First-principles data

clean (110)-oriented GaAs surface, surface Ga atom (bonded to 3 As, and to O of the adsorbate; 0.5 Å below the adsorbate-free surface's top heavy atom) beside intact adsorbed H2O, coverage 0.74 per nm²
functional: r2SCAN ΔSCF on r2SCAN+rVV10 geometries
remark: its lab check passed, but had no case like this
ΔBE(Ga 2p3/2) vs. the substrate peak: 0.21 eV
Ga 2p3/2 XPS shift due to initial-state effects, measured from the substrate's own peak: -0.16 eV
final-state (screening) contribution to the Ga 2p3/2 binding energy shift from the substrate line: 0.37 eV

bare GaN(10-10), surface Ga atom (bonded to 3 N, and to F of the adsorbate; 0.1 Å below the adsorbate-free surface's top heavy atom) beside intact adsorbed MoF6, coverage 1.01 per nm²
functional: PBEsol ΔSCF on r2SCAN+rVV10 geometries
remark: its lab check passed, but had no case like this
ΔBE(Ga 2p3/2) vs. the substrate peak: 0.42 eV

hydroxylated bixbyite In2O3(111), with 3.4 bridging OH per nm², Ga atom (in C2H6Ga; bonded to 2 C, and to 2 O of the surface) of the adsorbed product of the step O-H* + GaMe3 → O-GaMe2* + CH4, coverage 0.56 per nm²
functional: r2SCAN ΔSCF on r2SCAN+rVV10 geometries
remark: not checked against measurements; the product may have lower forms
Ga 2p3/2 BE shift vs. Ga with 3 C neighbors in gaseous Me3Ga: -2.10 eV
initial-state part of the Ga 2p3/2 shift relative to Ga bonded to 3 C in gaseous GaMe3: -1.07 eV
screening part of the Ga 2p3/2 shift with respect to Ga bonded to 3 C in gaseous trimethylgallium: -1.03 eV

fluorinated β-Ga2O3(010), with 2.9 terminal F and 8.7 bridging F per nm², surface Ga atom (bonded to 2 O and 2 F, and to 2 Cl of the adsorbate; 0.9 Å below the adsorbate-free surface's top heavy atom) beside reacted HfCl4 (split into Cl3Hf (on F and Ga) and Cl (on Ga)), coverage 0.73 per nm²
functional: r2SCAN ΔSCF on r2SCAN+rVV10 geometries
remark: its lab check passed, but had no case like this; the surface is metastable, as it has a lower form; other products may be lower
ΔBE(Ga 2p3/2) vs. the substrate peak: 0.78 eV
Ga 2p3/2 XPS shift due to initial-state effects, measured from the substrate's own peak: 0.67 eV
final-state (screening) contribution to the Ga 2p3/2 binding energy shift from the substrate line: 0.11 eV

bare monoclinic HfO2(001), Ga atom (bonded to 3 C, and to O of the surface) of intact adsorbed GaEt3, coverage 0.95 per nm²
functional: PBEsol ΔSCF on r2SCAN+rVV10 geometries
remark: not checked against measurements; the surface is metastable, as it has a lower form
Ga 2p3/2 core-level binding-energy shift relative to Ga bonded to 3 C in gaseous GaEt3: -0.90 eV